- Ir(CH2CHCH2)3* + H* → Ir(CH2CHCH2)2* + CH3CHCH2* on Ir(211): harmonic transition-state theory on rev-vdW-DF2 (remark: this method missed its lab check on barriers; a much lower path may exist; only an estimate, as no saddle converged) common logarithm of the rate constant of the forward reaction in s⁻¹ per site, at 200 °C and unit coverages -5.3, common logarithm of the rate constant of the forward reaction in s⁻¹ per site, at 300 °C and unit coverages -2.0, common logarithm of the rate constant of the forward reaction in s⁻¹ per site, at 400 °C and unit coverages 0.4, log₁₀(k_−1/s⁻¹), reverse step, per site with θ = 1 for each reacting adsorbate, T = 300 °C -8.2
- an isolated pair of neutral Ar and Zn atoms, lowest electronic state found, relative to the separate atoms: scalar-relativistic Hartree-Fock (remark: not checked against measurements) pair interaction energy at an interatomic distance of 0.2 Å 10139.0 eV, pair interaction energy at an interatomic distance of 0.25 Å 6271.9 eV, pair interaction energy at an interatomic distance of 0.3 Å 4035.1 eV, pair interaction energy at an interatomic distance of 0.35 Å 2721.2 eV, pair interaction energy at an interatomic distance of 0.4 Å 1921.0 eV, pair interaction energy at an interatomic distance of 0.45 Å 1407.6 eV
- aqueous Si-O scission with H2O2 as the etching species (no O-O cleavage, Si(OH)2F-OSi(OH)3 cluster for SiO2), 3 extra explicit H2O, [etchant] = 1 M, associative pathway: ωB97M-V/SMD//B3LYP-D4 (remark: this method missed its lab check) reactant complex (RC) electronic energy relative to infinitely separated reactants -65.8 kJ/mol, E_el(TS1) − E_el(separated reactants) for Si–O bond formation with H transfer -24.8 kJ/mol, first-intermediate (adduct) electronic energy relative to the free reactants -32.7 kJ/mol, electronic energy of the second saddle point (H transfer) relative to the separated-reactant asymptote -1.5 kJ/mol, E_el(INT2, adduct) − E_el(separated reactants) -5.1 kJ/mol, electronic energy ΔE of the third TS (rupture of the Si–O bond) measured from the isolated reactants 6.2 kJ/mol
- interstitial oxygen in amorphous gallium zinc oxide (Ga:Zn = 1:1), site hosting a peroxide (O₂²⁻) unit at defect charge 0, one O lying 1.96 and 1.98 Å from two Zn atoms, the other 1.91 Å from Ga and 2.17 Å from Zn: HISS (remark: a learned potential made the glass; not checked against measurements, and a related check on crystals missed; a single hole may be bound too weakly; one site in one model) correlation energy U including structural relaxation -0.82 eV
- indium gallium zinc oxide (P2/m, #10), S dopant on an O site (S_O), with an ordered cation distribution, O site with local environment 1 Ga + 3 In, mean neighbour distance 2.15 Å, net spin moment 1 μB when the charge is +5 and 0 μB when it is +4, in a metastable geometry when it is +4: DD-r²SCAN (remark: it has rearranged away from the named sites; one charge is never the lowest (negative U); an unsure charge correction; such values missed their lab check) structural relaxation energy of the q = +5 state from the atomic positions of the q = +4 state 1.19 eV, Huang–Rhys factor in charge state +5, starting from the geometry of charge state +4 32, effective vibrational energy ħΩ of the charge +5 state along the +5/+4 configuration coordinate 32 meV, structural relaxation energy of the q = +4 state from the atomic positions of the q = +5 state 1.73 eV, Huang–Rhys factor in charge state +4, starting from the geometry of charge state +5 41, effective vibrational energy ħΩ of the charge +4 state along the +5/+4 configuration coordinate 39 meV
- rutile TiO2 with 1 Mg for Ti and 1 O vacancy in 8 formula units, lowest arrangement found, (101) film clamped to the lattice of SnO2, space group P1, the ideal rutile cell's axes: PBEsol on r²SCAN+rVV10 geometries (remark: not checked against measurements; for one orientation of the dopants) average BEC of O along a -2.55 e, ⟨Z*_bb⟩ of O -2.53 e, mean Z*_cc(O) -3.09 e
- o-hafnium dioxide (Pca2_1, #29), interstitial Mg atom (Mg_i): DD-RSH-CAM (remark: this charge state isn't settled) d_min(Mg–O), q = -2 1.93 Å
- copper dialuminide (I4/mcm, #140), Ar at a vacancy trap on the Cu sublattice, Ar adjacent to 11 Al and 3 Cu, one Al_Cu antisite formed by Al vacating its own site: DFT-r2SCAN Bader charge on Ar -0.24 e, argon atomic volume V from Bader partitioning 17.7 Å^3
- shorted PbTiO3-based FeCAP (P4mm phase, (001) orientation) with Pt(001) electrodes, 17 cation planes thick, ending in PbO, fcc Pt strained to fit the film, abrupt single-domain model, with Sr in place of all the outermost cations at its top interface, polarized away from the top interface, at the interface that the polarization points away from: r²SCAN+rVV10 (remark: not checked against measurements) interplanar distance from the film's interfacial cation layer to the nearest electrode plane 2.80 Å, buckling of the first electrode layer 0.39 Å, net Bader charge on the half of the electrode adjacent to the interface 0.63 e/nm², mean Bader charge on the outermost oxygen atoms of the film -1.08 e, z(outermost O) − z(outermost cations) in the film (z pointing outward) 0.64 Å
- splitting of CH2CH* into CH2* and CH* on the C54-TiSi2(111) surface with silicon as the outermost layer: rev-vdW-DF2 (remark: this method missed its lab check) activation energy from the adsorbed reactant 1.06 eV
- one Sb atom on suspended single-layer 1T-HfSe2 with a closest-spaced pair of V_Se, one per face: RPBE on r²SCAN+rVV10 geometries (remark: the same calculation in r2SCAN+rVV10 missed its lab check; may not be converged; the empty opening is metastable) binding energy at the most stable site, relative to the free atom (positive = bound) 3.39 eV, E_TS − E_free atom for penetration through the sheet -1.90 eV, most favourable site energy, adatom on the perfect sheet taken as zero -3.35 eV, energy relative to an adatom on the pristine sheet at the transition state for passing through -1.87 eV
- tetragonal BaTiO3(001) film (space group P4mm) between two short-circuited SrO-terminated SrRuO3(001) electrodes, 17 cation planes thick, ending in TiO2, cubic perovskite SrRuO3 strained to fit the film, abrupt single-domain model, with Hf in place of all the outermost cations at its top interface, polarized toward the top interface, at the interface that the polarization points toward: r²SCAN+rVV10 (remark: not checked against measurements) interfacial Hf–O contact density (Hf in the film, O in the electrode) 6.4 per nm², shortest Hf(film)–O(electrode) distance 2.01 Å, average Hf(film)–O(electrode) contact distance 2.01 Å, interfacial O–Sr contact density (O in the film, Sr in the electrode) 25.4 per nm², shortest O(film)–Sr(electrode) distance 3.04 Å, average O(film)–Sr(electrode) contact distance 3.04 Å
- cyclo[CCCCHCH(O)CH](ads) + O(ads) → cyclo[CCCCCH(O)CH](ads) + OH(ads) on Mo(110): harmonic transition-state theory on rev-vdW-DF2 (remark: this method missed its lab check on barriers) common logarithm of the rate constant of the forward reaction in s⁻¹ per site, at 200 °C and unit coverages -3.7, common logarithm of the rate constant of the forward reaction in s⁻¹ per site, at 300 °C and unit coverages -0.7, common logarithm of the rate constant of the forward reaction in s⁻¹ per site, at 400 °C and unit coverages 1.3, log₁₀(k_−1/s⁻¹), reverse step, per site with θ = 1 for each reacting adsorbate, T = 300 °C 7.3
- amorphous InGaZnO_x (In/Ga/Zn molar ratio 1/4/1), Ga atom (bonded to 4 O; 3.31 Å from the defect) at interstitial H (charge -1; as H on metal; nearest metals Ga at 1.5 Å, Zn at 1.7 Å, Ga at 2.9 Å, Ga at 3.3 Å and Ga at 3.4 Å): DFT-r2SCAN (remark: such values missed their lab check; a learned potential made the glass; usually not the lowest form at this charge) C_Q(⁷¹Ga) -23.5 MHz, quadrupole asymmetry parameter η 0.89
- gaseous MoCpMe, name: (cyclopentadienyl)(methyl)molybdenum: B2GP-PLYP-D3(BJ)//ωB97X-D3(BJ) quintet-state electronic energy with respect to the triplet state 0.43 eV
- amorphous InGaZnO_x (In/Ga/Zn molar ratio 2/1/1), O atom (neighbours Ga at 1.82 Å (which has 4 O), Zn at 1.94 Å (3 O), Zn at 1.95 Å (5 O); 2.73 Å from the defect) at interstitial H (charge -1; as H on metal; nearest metals Zn at 1.6 Å, Ga at 1.8 Å, In at 3.0 Å, In at 3.2 Å and Zn at 3.3 Å): LAK ΔSCF on r²SCAN geometries (remark: not checked against measurements; a learned potential made the glass; usually not the lowest form at this charge; without the cell's charged background, about 0.2 eV higher per unit of positive charge) O 1s core-level shift (CLS) from the mean O binding energy in the pristine film -0.57 eV